Calculated properties

At the r²SCAN molecular dynamics level, a recoiling P atom in InP (space group F-43m) (bonded to 4 In, 144-atom cell at 0 K, kicked about 3° off [100], 52° from pointing at a bonded neighbour, on a line that passes 1.9 Å from the In atom 4.5 Å ahead, one trajectory after a recoil of 10.9 eV) shows a distance of the primary knock-on atom (PKA) from its initial position at 38.62 fs of 2.32 Å, a distance of the primary knock-on atom (PKA) from its initial position at 58.64 fs of 3.08 Å, a distance of the primary knock-on atom (PKA) from its initial position at 88.5 fs of 3.51 Å, a distance of the primary knock-on atom (PKA) from its initial position at 130.24 fs of 3.90 Å, a distance of the primary knock-on atom (PKA) from its initial position at 192.85 fs of 4.30 Å and a distance of the primary knock-on atom (PKA) from its initial position at 291.98 fs of 4.36 Å.

At the r²SCAN molecular dynamics level, the N knock-on in disilicon dinitride oxide (sinoite phase, lattice parameters c < b < a, knock-on atom bound to 3 Si, supercell of 200 atoms at 0 K, launched with 20.6 eV in the [0.24 -0.08 -1] direction, 35° from head-on toward a bonded neighbour, Si atom 1.4 Å ahead and 1.0 Å off the launch line, single run) shows a distance of the primary knock-on atom (PKA) from its initial position at 26.07 fs of 2.20 Å, a distance of the primary knock-on atom (PKA) from its initial position at 40.03 fs of 2.66 Å, a distance of the primary knock-on atom (PKA) from its initial position at 60.18 fs of 2.72 Å, a distance of the primary knock-on atom (PKA) from its initial position at 88.25 fs of 2.62 Å, a distance of the primary knock-on atom (PKA) from its initial position at 130.13 fs of 2.53 Å and a distance of the primary knock-on atom (PKA) from its initial position at 194.57 fs of 2.40 Å.

According to r²SCAN molecular dynamics, a recoiling Ga atom in InGaAs2 (CuAu-ordered zinc blende structure, bonded to 4 As, 144-atom cell at 0 K, kicked about 3° off [001], 55° from pointing at a bonded neighbour, on a line that passes 1.9 Å from the As atom 4.6 Å ahead, one trajectory after a recoil of 14.3 eV) has a distance of the primary knock-on atom (PKA) from its initial position at 58.21 fs of 3.09 Å, a distance of the primary knock-on atom (PKA) from its initial position at 88.92 fs of 4.16 Å, a distance of the primary knock-on atom (PKA) from its initial position at 128.84 fs of 4.35 Å, a distance of the primary knock-on atom (PKA) from its initial position at 198.32 fs of 4.42 Å, a distance of the primary knock-on atom (PKA) from its initial position at 295.82 fs of 5.03 Å and a distance of the primary knock-on atom (PKA) from its initial position at 434.85 fs of 5.64 Å.